Computed values

crystal  space group  functional  bulk elastic modulus [GPa]  experiment
Ti$_{2}$AuGa$_{5}$  P4/mmm  DFT-r2SCAN  120  -
RbNi$_{2}$AlO$_{6}$  R$\bar{3}$  r2SCAN+U  75  -
AlMo$_{3}$Si$_{2}$ON$_{8}$H$_{3}$  Cm  r2SCAN+D4  114  -
LiMnO2  P21/c  r2SCAN+U  122  -
Co$_{7}$Ge$_{2}$  C2/m  DFT-r2SCAN  192  -
Rb$_{2}$MgZn$_{2}$Si$_{2}$H$_{10}$  P$\bar{1}$  DFT-r2SCAN  24  -
SrPtTe  P213  DFT-r2SCAN  60  -
CaPbV2O8  Cc  r2SCAN+U  97  -
Ag5Pb3Zn8In(AsO4)12  C2  DFT-r2SCAN  100  -
L10 MnPd  -  DFT-r2SCAN  143  -
SrMgGe  P4/nmm  DFT-r2SCAN  44  -
GeSi$_{3}$  R$\bar{3}$m  r2SCAN+rVV10  92  -
Mn$_{2}$C  P$\bar{3}$1m  DFT-r2SCAN  162  -
IrTe2  P-3m1  DFT-PBEsol  67  bulk modulus 132 GPa
YCo$_{2}$Al  Pmma  DFT-r2SCAN  97  -
ScPdAs  F$\bar{4}$3m  DFT-r2SCAN  118  -
MgZrTa$_{2}$N$_{4}$  P$\bar{3}$m1  DFT-r2SCAN  270  -
NiMnFeNbO6  R3  r2SCAN+rVV10  179  -
GeSi$_{4}$As  R$\bar{3}$m  r2SCAN+rVV10  77  -
ReVSi4  C2/m  DFT-r2SCAN  222  -
YMg$_{15}$  P3m1  DFT-r2SCAN  39  -
Ac6Zn4O13  Cm  r2SCAN+U  105  -
W$_{14}$Os$_{3}$Ir$_{15}$  P1  DFT-r2SCAN  366  -
Cs$_{3}$Ta$_{2}$As$_{4}$O$_{12}$I  R$\bar{3}$  DFT-r2SCAN  23  -
Li$_{3}$Ca$_{2}$PN$_{4}$  P2$_{1}$/m  DFT-r2SCAN  91  -
Co4Ni5  I4/mmm  DFT-r2SCAN  220  -
LaSiO$_{3}$  P2$_{1}$/c  DFT-r2SCAN  35  -
Cs$_{2}$Mo$_{3}$Te$_{4}$  Pm$\bar{3}$m  DFT-r2SCAN  16  -
CaTaSiO$_{4}$N  C2/c  DFT-r2SCAN  130  -
KNaAl$_{2}$Si$_{2}$Te$_{2}$Se$_{6}$  P1  r2SCAN+rVV10  19  -
Li$_{8}$Ag$_{31}$AuF$_{40}$  P1  DFT-r2SCAN  60  -
KPtVS4  P42/mnm  r2SCAN+rVV10  24  -